Simulation summary

Calculations on the reaction AlH₃I* → AlH₂I* + H* on Al-terminated D023-ZrAl₃(110) with rev-vdW-DF2 yield a transition-state Al–H bond length for the bond being broken of 2.57 Å, a magnitude of the imaginary frequency at the transition state in the rigid-slab approximation of 127 cm^-1, a total net Bader charge of the adsorbed species in the TS geometry of -1.86 e and a ZPE correction to Ea,fwd of -0.03 eV.